DFT results

| crystal | space group | case | method | remark | result |
|---|---|---|---|---|---|
| Zr3NbO8 | Pmm2 | - | MACE-MPA-0 (machine-learned potential) | - | lowest optical phonon frequency at Γ (imaginary shown as negative) 52.69 1/cm |
| GaAl4N5 | I-4 | - | PBEsol | - | lowest optical phonon frequency at Γ (imaginary shown as negative) 246.1 1/cm; average ε∞ 4.840; zero-frequency electronic refractive index (directional average) 2.200; birefringence Δn (ne − no) -0.001 |
| PbHgSe2 | P3m1 | - | PET-OMAD-S (machine-learned potential) | - | lowest optical phonon frequency at Γ (imaginary shown as negative) 31.41 1/cm |
| ZrScCu | P4/nmm, tetragonal | - | SevenNet-l3i5 (machine-learned potential) | - | lowest optical phonon frequency at Γ (imaginary shown as negative) 75.64 1/cm |
| CaLiP | P63/mmc, hexagonal | - | LDA | - | lowest optical phonon frequency at Γ (imaginary shown as negative) 83.03 1/cm |
| BaPdMnGa | R3m, rhombohedral | - | PBEsol | - | lowest optical phonon frequency at Γ (imaginary shown as negative) 49.47 1/cm |
| Pt3Cu2Al | Cmmm, orthorhombic | - | PBEsol | - | lowest optical phonon frequency at Γ (imaginary shown as negative) 76.20 1/cm |
| MgAgAlTe3 | Cm, monoclinic | - | PET-MAD-S 1.6 (machine-learned potential) | - | lowest optical phonon frequency at Γ (imaginary shown as negative) 38.14 1/cm |
| CuNi3Sn3 | Cm, monoclinic | - | PET-OMat-S (machine-learned potential) | - | lowest optical phonon frequency at Γ (imaginary shown as negative) 69.09 1/cm |
| C28F14S2 | P-1, triclinic | - | rVV10 | - | lowest optical phonon frequency at Γ (imaginary shown as negative) 26.30 1/cm |
| ordered Ba0.5Ca0.5TiO3 | Pmm2, orthorhombic | with the lattice vectors of BaSrTi2O6 | PBEsol | - | lowest optical phonon frequency at Γ (imaginary shown as negative) -72.38 1/cm |
| CuMnS2 | P63/mmc, hexagonal | - | MACE-MPA-0 (machine-learned potential) | - | lowest optical phonon frequency at Γ (imaginary shown as negative) 41.42 1/cm |
| Sc4AgNi2Cd | R-3m | - | PBEsol | - | lowest optical phonon frequency at Γ (imaginary shown as negative) 42.66 1/cm |
| CrCo7 | P-6m2, hexagonal | - | MEAM (force field) | - | lowest optical phonon frequency at Γ (imaginary shown as negative) 103.1 1/cm |
| Cu8Si | I4/mmm | - | PET-OMAD-S (machine-learned potential) | - | lowest optical phonon frequency at Γ (imaginary shown as negative) 130.3 1/cm |
| Sc2TeN | P4/mmm, tetragonal | - | PET-OMAD-S (machine-learned potential) | - | lowest optical phonon frequency at Γ (imaginary shown as negative) -251.4 1/cm |
| Pt5Ni7 | Cm, monoclinic | - | SevenNet-0 (machine-learned potential) | - | lowest optical phonon frequency at Γ (imaginary shown as negative) 66.70 1/cm |
| W3ZrS7Te | P3m1 | - | GFN1-xTB (tight binding) | doubtful: it relaxed to a cell whose proportions differ from the given one's by over 8% | lowest optical phonon frequency at Γ (imaginary shown as negative) 14.76 1/cm |
| Ga7As6Sb | R3m, rhombohedral | - | PET-OMat-S (machine-learned potential) | - | lowest optical phonon frequency at Γ (imaginary shown as negative) 31.26 1/cm |
| ordered Ba0.5Ca0.5HfO3 | P4/mmm, tetragonal | - | SevenNet-0 (machine-learned potential) | - | lowest optical phonon frequency at Γ (imaginary shown as negative) -137.8 1/cm |
| ordered ScW0.5Mo0.5 | P4mm, tetragonal | - | MACE-MPA-0 (machine-learned potential) | - | lowest optical phonon frequency at Γ (imaginary shown as negative) 80.37 1/cm |
| α-Ti3Au | - | - | vdW-DF-cx | - | lowest optical phonon frequency at Γ (imaginary shown as negative) 148.4 1/cm |
| Hg3Mn4S3Te4 | R3m, rhombohedral | - | PET-OMat-S (machine-learned potential) | - | lowest optical phonon frequency at Γ (imaginary shown as negative) 14.74 1/cm |
| AgAl5 | P-3m1, trigonal | - | PET-OMat-S (machine-learned potential) | - | lowest optical phonon frequency at Γ (imaginary shown as negative) 59.54 1/cm |